Simulation summary

Li2RaGeSe4 (I-42m) was studied in MS0, where its average electron effective mass equals 0.43 m0.
Within GGA-PBEsol, hexagonal YGaO3 (P63cm) is found to have an average electron effective mass of 0.39 m0.
Within rev-vdW-DF2, In2SeS4 (C2/m) is found to have an average electron effective mass of 0.29 m0.
Within TASK, BaPbHf2O6 (Imm2) is found to have an average electron effective mass of 0.46 m0.
Within GGA-PBEsol, HfSnS4 (P21/m) is found to have an average electron effective mass of 0.79 m0.
Within rVV10, a sheet of In2HfSe3 (P21/m) (2 layers) is found to have an average electron effective mass of 0.47 m0.
A sheet of SnWMoS6 (Cm) (2-layer slab) was studied in rVV10, where its average electron effective mass equals 0.79 m0.
Within HSE, ordered Ga0.2Al0.8P0.4As0.6 (R3m) is found to have an average electron effective mass of 0.33 m0.
RuSbS (P21) was studied in r²SCAN (remark: doubtful), where its average electron effective mass equals 1.74 m0.
Within WC, ordered Cd0.6Zn0.4Se0.2Te0.8 (Imm2) is found to have an average electron effective mass of 0.06 m0.
Rb3K2CuP2 (R-3m) was studied in GAM, where its average electron effective mass equals 0.21 m0.
Within rVV10, Li2PdI6 (P-31m) (remark: doubtful) is found to have an average electron effective mass of 1.42 m0.
Within r²SCAN, Sr2TiO3F2 (P4/nmm) is found to have an average electron effective mass of 0.90 m0.
Within r²SCAN, ordered CsRbTe0.5Se0.5 (Imma) is found to have an average electron effective mass of 0.33 m0.
ordered In0.2Al0.8Sb (Imm2) was studied in DFT-LDA (remark: doubtful), where its average electron effective mass equals 0.30 m0.
Within GGA-PBEsol, Ba2CPNBr2 (Cm) (remark: doubtful) is found to have an average electron effective mass of 1.23 m0.
Bi3Sb5O14 (P1) was studied in TPSS, where its average electron effective mass equals 1.17 m0.
Within GGA-PBEsol, RbNaCuP (P21/m) is found to have an average electron effective mass of 0.24 m0.
Within HISS, ordered In0.25Al0.75As0.75Sb0.25 (Cm) is found to have an average electron effective mass of 0.12 m0.
Tl2S2Te (Cmc21) was studied in mTASK, where its average electron effective mass equals 0.26 m0.
HfS2Br2 (C2/m) was studied in GLLB-SC (remark: doubtful), where its average electron effective mass equals 2.53 m0.
Within HISS, a sheet of Sb6SeTe8 (C2/m) (number of layers: 1) is found to have an average electron effective mass of 0.12 m0.
MgAl2Se4 (R-3m) was studied in HLE17, where its average electron effective mass equals 0.24 m0.
InGaTe5 (Cmc21) was studied in rev-vdW-DF2, where its average electron effective mass equals 0.19 m0.